Computed values

When Eu2Co3RuSi4 [C222] (uniaxial strain ∥ [010]: +3%, transverse dimensions constant) is calculated with r2SCAN, the DOS within ~0.2 eV of E_F is 0.838 states/eV per atom, the electron spin polarization in an energy window around E_F is 57.98 % and the largest atomic spin magnetic moment is 6.734 Bohr magnetons.
When Ni3Sn-type Ni3In is calculated with LDA (VWN), the DOS within ~0.2 eV of E_F is 1.403 states/eV per atom and the largest atomic spin magnetic moment is 0.000 Bohr magnetons.
When MoIrCo5Al [Amm2] ((100) biaxial strain, ε = -1%) is calculated with PBEsol (remark: doubtful: the average over energy may be far from the value at the Fermi level itself, and can even change the other way), the DOS within ~0.2 eV of E_F is 1.191 states/eV per atom.
When Ca3Cu2O5 [Immm] is calculated with TM, the DOS within ~0.2 eV of E_F is 0.233 states/eV per atom.
When FeNiSb [P-62m] is calculated with PBEsol+SOC (remark: not the ground state), the DOS within ~0.2 eV of E_F is 0.913 states/eV per atom, the largest atomic spin magnetic moment is 2.144 Bohr magnetons and the maximum absolute site-resolved orbital moment m_orb is 0.089 Bohr magnetons.
We ran PBEsol on Rh2RuAl4 [R3m] ((0001) biaxial strain, ε = -1%) (remark: doubtful: the average over energy may be far from the value at the Fermi level itself, and can even change the other way) and found that its DOS within ~0.2 eV of E_F is 0.566 states/eV per atom.
We ran HSE06 on Nb6MnMg [Pm-3] (-0.8% [111] uniaxial strain) (remark: doubtful) and found that its DOS within ~0.2 eV of E_F is 0.414 states/eV per atom.
When Ni6Zn2N [P4/mmm] is calculated with LDA, the DOS within ~0.2 eV of E_F is 0.735 states/eV per atom.
When GaB3N3P [Amm2] is calculated with PBEsol, the DOS within ~0.2 eV of E_F is 0.309 states/eV per atom.
When W2RuB2 [P4/mbm] is calculated with r2SCAN, the DOS within ~0.2 eV of E_F is 0.621 states/eV per atom.
We ran PBEsol on 1T-PdSe2 [P-3m1] ([0001], [1-100] shear strain component = +3.6%) and found that its DOS within ~0.2 eV of E_F is 0.406 states/eV per atom, its mean Fermi speed is 5.790 10⁵ m/s, its strain energy is 1.637 meV/atom and its shear stress component is 0.920 GPa.
We ran TM on CrPd2Rh [P4/mmm] and found that its DOS within ~0.2 eV of E_F is 1.421 states/eV per atom, its mean Fermi speed is 2.853 10⁵ m/s, its electron spin polarization in an energy window around E_F is 34.92 % and its largest atomic spin magnetic moment is 2.811 Bohr magnetons.
We ran r2SCAN on Mn6FeGaN2 [Fm-3m] and found that its DOS within ~0.2 eV of E_F is 0.562 states/eV per atom, its electron spin polarization in an energy window around E_F is -42.53 % and its largest atomic spin magnetic moment is 3.350 Bohr magnetons.
We ran LDA on Mo2S3 [P21/m] and found that its DOS within ~0.2 eV of E_F is 0.456 states/eV per atom.
We ran r2SCAN on Co2NiO3 [P-3m1] (remark: not the ground state; doubtful) and found that its DOS within ~0.2 eV of E_F is 0.325 states/eV per atom, its electron spin polarization in an energy window around E_F is -100 % and its largest atomic spin magnetic moment is 2.529 Bohr magnetons.
We ran LDA on Ta4Mo [R-3m] and found that its DOS within ~0.2 eV of E_F is 1.080 states/eV per atom.
We ran SCAN on Pd4InGa5 [Cm] and found that its DOS within ~0.2 eV of E_F is 0.246 states/eV per atom.
When Cu2HfP2 [P-3m1] is calculated with TM, the DOS within ~0.2 eV of E_F is 0.123 states/eV per atom.
We ran PBEsol+SOC on ScCoC2 [Amm2] and found that its DOS within ~0.2 eV of E_F is 0.391 states/eV per atom.
We ran HSE06 on HfTa2Fe3 [P4/mmm] and found that its DOS within ~0.2 eV of E_F is 0.496 states/eV per atom, its electron spin polarization in an energy window around E_F is -8.86 % and its largest atomic spin magnetic moment is 2.713 Bohr magnetons.
We ran N12 on CaMgCo4 [F-43m] (+1.5% [001] uniaxial strain) and found that its DOS within ~0.2 eV of E_F is 1.371 states/eV per atom, its electron spin polarization in an energy window around E_F is -67.85 % and its largest atomic spin magnetic moment is 1.373 Bohr magnetons.
We ran r2SCAN on Zr5Ga2C3 [R-3m] and found that its DOS within ~0.2 eV of E_F is 0.280 states/eV per atom, its shear modulus (VRH average) is 105.3 GPa, its modulus of elasticity (Hill average) is 254.6 GPa, its elastic stiffness coefficient c11 is 310.7 GPa, its elastic stiffness coefficient c12 is 77.40 GPa and its elastic stiffness coefficient c13 is 73.73 GPa.
We ran HSE06 on Ti8Rh [I4/mmm] and found that its DOS within ~0.2 eV of E_F is 1.226 states/eV per atom.
When ZrTaNi2Ge4 [P4mm] ([001], [100] shear strain component = +3.6%) is calculated with PBEsol, the DOS within ~0.2 eV of E_F is 0.751 states/eV per atom, the strain energy is 6.717 meV/atom and the shear stress component is 3.946 GPa.
We ran r²SCAN-L on TiMnFePt [Pmmm] and found that its DOS within ~0.2 eV of E_F is 0.614 states/eV per atom, its mean Fermi speed is 2.906 10⁵ m/s, its electron spin polarization in an energy window around E_F is -39.26 % and its largest atomic spin magnetic moment is 3.251 Bohr magnetons.
When RuPtP [F-43m] is calculated with PBEsol, the DOS within ~0.2 eV of E_F is 0.341 states/eV per atom and the mean Fermi speed is 8.489 10⁵ m/s.
When HfRu3N4 [C2/m] is calculated with vdW-DF-cx, the DOS within ~0.2 eV of E_F is 0.641 states/eV per atom.
When Ta2Al3 [Cmcm] (at 10 GPa) is calculated with LDA, the DOS within ~0.2 eV of E_F is 0.554 states/eV per atom.
When TiNiAl2 [P4/mmm] is calculated with LDA, the DOS within ~0.2 eV of E_F is 0.495 states/eV per atom and the mean Fermi speed is 4.021 10⁵ m/s.
We ran PBEsol on TiNbRu3Al3 [Pmm2] and found that its DOS within ~0.2 eV of E_F is 0.731 states/eV per atom.
We ran r²SCAN+D4 on CaAlCl6 [Fm-3m] and found that its DOS within ~0.2 eV of E_F is 1.043 states/eV per atom.
We ran r2SCAN on PuRh3 [Pm-3m] and found that its DOS within ~0.2 eV of E_F is 2.514 states/eV per atom and its mean Fermi speed is 1.633 10⁵ m/s.